We ran PBEsol on HSE06 geometries on the fluorine–nitrogen complex (FO–NO) in baddeleyite (ZrO2) (charge -1, spin 1/2, on the O site with 4 Zr at a mean 2.21 Å and the O site with 3 Zr at a mean 2.09 Å, about C1 symmetry, nucleus: O with 4 Zr at 2.14 to 2.27 Å, 3.87 Å from the atom with the most spin) and found that its isotropic ¹⁷O hyperfine coupling a is 0.29 MHz, its axial ¹⁷O hyperfine coupling b (A∥ = a + 2b) is -3.17 MHz, its quadrupole coupling eQVzz/h of ¹⁷O is -0.60 MHz and its net spin on the atom (in its Voronoi cell) is 0.034 electrons.
We ran DD-PBE0 on HSE06 geometries on manganese at the gallium position (MnGa) in monoclinic Ga2O3 (charge -1, spin 5/2, on the Ga site with 6 O at a mean 2.00 Å, about Cs symmetry, nucleus: O with 3 Ga at 1.84 to 2.03 Å and 1 Mn at 2.25 Å, 2.25 Å from the atom with the most spin, mean of 3 alike) and found that its isotropic ¹⁷O hyperfine coupling a is -7.83 MHz, its axial ¹⁷O hyperfine coupling b (A∥ = a + 2b) is -1.29 MHz, its quadrupole coupling eQVzz/h of ¹⁷O is 3.74 MHz and its net spin on the atom (in its Voronoi cell) is 0.044 electrons.
When the calcium–calcium complex (CaAl–CaAl) in alpha-Al2O3 (charge -1, spin 1/2, about C1 symmetry, nucleus: O with 3 Al at 1.85 to 1.96 Å and 1 Ca at 2.40 Å, 2.2 Å from the atom with the most spin) is calculated with DD-PBE0 on HSE06 geometries, the isotropic ¹⁷O hyperfine coupling a is -66.5 MHz, the axial ¹⁷O hyperfine coupling b (A∥ = a + 2b) is -70.5 MHz, the quadrupole coupling eQVzz/h of ¹⁷O is -6.70 MHz and the net spin on the atom (in its Voronoi cell) is 0.424 electrons.
When the hafnium–vacancy complex (HfY–VY) in cubic Y2O3 in Ia-3, cubic (charge -1, spin 1/2, on the Y site with 6 O at a mean 2.28 Å and the Y site with 6 O at a mean 2.28 Å, about C1 symmetry, nucleus: O with 4 Y at 2.27 to 2.37 Å, 2.76 Å from the atom with the most spin) is calculated with PBEsol on HSE06 geometries (remark: this charge is never the stable one), the isotropic ¹⁷O hyperfine coupling a is -4.80 MHz, the axial ¹⁷O hyperfine coupling b (A∥ = a + 2b) is -13.2 MHz, the quadrupole coupling eQVzz/h of ¹⁷O is -0.99 MHz and the net spin on the atom (in its Voronoi cell) is 0.085 electrons.
We ran DD-PBE0 on HSE06 geometries on the lithium–lithium complex (LiZn–LiZn) in monoclinic InGaZnO4 in P2/m, monoclinic (Ga and Zn ordered in rows, charge -1, spin 1/2, about Cs symmetry, nucleus: O with 1 Ga at 1.89 Å and 2 Li at 2.01 Å, with the most spin) and found that its isotropic ¹⁷O hyperfine coupling a is -44.9 MHz, its axial ¹⁷O hyperfine coupling b (A∥ = a + 2b) is -130 MHz, its quadrupole coupling eQVzz/h of ¹⁷O is -15.1 MHz and its net spin on the atom (in its Voronoi cell) is 0.875 electrons.
We ran DD-PBE0 on HSE06 geometries on the sulfur–vacancy complex (SO–VO) in α-quartz SiO2 in P3221, trigonal (charge -1, spin 1/2, about C1 symmetry, nucleus: O with 2 Si at 1.60 to 1.62 Å, 3.17 Å from the atom with the most spin) (remark: a lower, rearranged state exists) and found that its isotropic ¹⁷O hyperfine coupling a is -19.5 MHz, its axial ¹⁷O hyperfine coupling b (A∥ = a + 2b) is -1.58 MHz, its quadrupole coupling eQVzz/h of ¹⁷O is -5.67 MHz and its net spin on the atom (in its Voronoi cell) is 0.033 electrons.
When the silver–sulfur complex (AgZn–SO) in ZnO (charge 0, spin 1/2, about C3v symmetry, nucleus: O with 3 Zn at 1.93 to 1.95 Å and 1 Ag at 2.19 Å, 2.19 Å from the atom with the most spin, mean of 3 alike) is calculated with DD-PBE0 on HSE06 geometries, the isotropic ¹⁷O hyperfine coupling a is -16.4 MHz, the axial ¹⁷O hyperfine coupling b (A∥ = a + 2b) is -12.5 MHz, the quadrupole coupling eQVzz/h of ¹⁷O is 0.80 MHz and the net spin on the atom (in its Voronoi cell) is 0.071 electrons.
When the scandium–tantalum complex (ScHf–TaHf) in orthorhombic HfO2 in Pca21, orthorhombic (charge -1, spin 1/2, about C1 symmetry, nucleus: O with 1 Ta at 2.13 Å and 3 Hf at 2.13 to 2.24 Å, 2.13 Å from the atom with the most spin) is calculated with DD-PBE0 on HSE06 geometries (remark: the electron may be partly the host's own), the isotropic ¹⁷O hyperfine coupling a is 1.08 MHz, the axial ¹⁷O hyperfine coupling b (A∥ = a + 2b) is -3.60 MHz, the quadrupole coupling eQVzz/h of ¹⁷O is 0.92 MHz and the net spin on the atom (in its Voronoi cell) is 0.041 electrons.